Simulation summary

1. rutile GeO$_{2}$, neutral Ge vacancy, 24-atom cell: LDA (remark: doubtful: the moment doesn't fit the electron count, so bands are partly filled on this k-mesh) total spin moment per cell 3.639 μB, maximum spin magnetic moment on a single atom 0.475 μB
2. ferroelectric orthorhombic HfO$_{2}$: HSE06@PBE theoretical band gap 6.30 eV [measured: HfO2 (phase not stated): band gap = 5.5 eV (approximate)]
3. B1 Sb1 (No. 216): PBE theoretical band gap 0.80 eV
4. ordered MgSe$_{0.25}$Te$_{0.75}$ (No. 115), Se-site P, 1 in 4: SevenNet-0 (machine-learned potential) substitution energy E$_{sub}$ 1.77 eV
5. Ge2 Ni1 Zr1 (100) surface (No. 31), 7.9 Å film: RPBE density of states within about 0.2 eV of the Fermi energy 0.610 states/eV per atom
6. O2 Si1, slab cut parallel to the (0001) plane, about 7 Å thick: PBE theoretical band gap 3.54 eV
7. Bi1 Ga1, slab cut parallel to the (110) plane, about 9 Å thick, with Sb for the outermost Bi: PBEsol average nearest-neighbor distance 2.684 Å, z$_{max}$ − z$_{min}$ of the atomic positions 7.102 Å, nearest-neighbour distance from a substitution site to the rest of the slab 2.667 Å
8. Te1 Zn1: HSE06@PBE theoretical band gap 2.23 eV [measured: band gap = 2.3 eV (zincblende)]
9. BaSrOI2 (Ima2): MACE-MPA-0 (machine-learned potential) compression modulus 26 GPa
10. Al2 Ga1 N3 (11$\bar{2}$0) surface (No. 164), 5.8 Å film: r2SCAN electron affinity χ 4.25 eV
11. Co1 Fe1, slab cut parallel to the (110) plane, about 8 Å thick, with Ga for the outermost Fe: PBEsol electron work function 4.78 eV
12. Nb1 Ru2 Sc1 Si2 (No. 31): PET-OMat-S (machine-learned potential) Debye characteristic temperature from elastic data 438.4 K
13. Sb1 Sn1, slab cut parallel to the (100) plane, about 15 Å thick, with Pb for the outermost Sn: WC electron work function 3.97 eV
14. SnSi3 (Fmm2): PBEsol a 4.017 Å, b-axis lattice constant 9.613 Å, c 10.16 Å, ρ 3.435 g/cc, average nearest-neighbor distance 2.414 Å, average distance between Si and its 4 nearest neighbours 2.444 Å
15. Co1 Pd1 Pt6 Si8 (No. 6): SevenNet-0 (machine-learned potential) compression modulus 161 GPa
16. MnNiO2 (P4/mmm), (110) surface, 8.7 Å film: PBE (remark: not the ground state) maximum spin magnetic moment on a single atom 4.259 μB